Calculated properties

Within PBE+U, Sr₂MnAl₃O₈ (No. 4) is found to have a net spin moment of 0.3 μB per atom.
Within PBEsol, KCrAs₂O₇ (No. 5) (biaxial ε_∥ = -1.5%, (001) plane) is found to have a net spin moment of 0.3 μB per atom.
RhCo (R-3m) was studied in PBEsol, where its net spin moment equals 1.0 μB per atom.
Mg₃Co₃MnO₈ (No. 166) was studied in PBE+U, where its net spin moment equals 0.4 μB per atom.